Calculated properties

Task: estimate the TASK result for Fe3MnPt [I4mm].
Answer: density of states within about 0.2 eV of the Fermi level 0.446 states/eV per atom, spin polarisation near the Fermi level -46.03 % and largest spin moment on one atom 3.700 μB

Q: What does DFT-r2SCAN give for Ba2Zn2Ge [C2/c] (remark: doubtful)?
A: The density of states within about 0.2 eV of the Fermi level is 0.637 states/eV per atom.

Q: What does DFT-r2SCAN give for Ta5Mn4Fe [P4/mmm]?
A: The density of states within about 0.2 eV of the Fermi level is 0.369 states/eV per atom, the spin polarisation near the Fermi level is 48.47 %, the shear modulus (Hill average) is 116.3 GPa, the Young's modulus (Hill average) is 301.4 GPa, the elastic constant C11 is 467.7 GPa and the elastic constant C12 is 132.1 GPa.

Q: What does LAK give for C3NbTa2V [Cm]?
A: The density of states within about 0.2 eV of the Fermi level is 0.415 states/eV per atom.

Task: estimate the DFT-r2SCAN result for In2Zr2Se3S3 [Pm] (+3% biaxial strain in the (001) plane).
Answer: density of states within about 0.2 eV of the Fermi level 0.667 states/eV per atom, energy relative to the unstrained cell 8.023 meV/atom and mean in-plane stress, positive in tension 1.077 GPa

Task: estimate the DFT-HSE06 result for C3Y2Zr [P-3m1].
Answer: density of states within about 0.2 eV of the Fermi level 0.437 states/eV per atom

Q: What does N12 give for AlSc5SnZr [Amm2] (with the lattice vectors of MgZrSc5Sn)?
A: The density of states within about 0.2 eV of the Fermi level is 1.715 states/eV per atom.

Q: What does DFT-r2SCAN give for Hg5S3SeTe [R3m] (on the lattice of Pb5S3SeTe) (remark: doubtful)?
A: The density of states within about 0.2 eV of the Fermi level is 0.099 states/eV per atom.

Task: estimate the DFT-r2SCAN result for MgZrPdAg [F-43m] (on the lattice of MgZrPdZn).
Answer: density of states within about 0.2 eV of the Fermi level 0.699 states/eV per atom, mean Fermi velocity 4.376 10⁵ m/s, shear modulus (Hill average) 37.42 GPa, Young's modulus (Hill average) 103.2 GPa, elastic constant C11 175.7 GPa and elastic constant C12 126.3 GPa

Q: What does DFT-r2SCAN give for Cs2N2F [C2/m]?
A: The density of states within about 0.2 eV of the Fermi level is 0.492 states/eV per atom.

Task: estimate the vdW-DF3-opt1 result for AlBIn2N4 [P-6m2].
Answer: density of states within about 0.2 eV of the Fermi level 0.040 states/eV per atom

Task: estimate the DFT-r2SCAN result for mercuric telluride (HgTe) [P63/mmc] (under an applied pressure of 1 GPa) (remark: doubtful: it relaxed to a cell whose proportions differ from the given one's by over 8%).
Answer: density of states within about 0.2 eV of the Fermi level 0.432 states/eV per atom and mean Fermi velocity 2.176 10⁵ m/s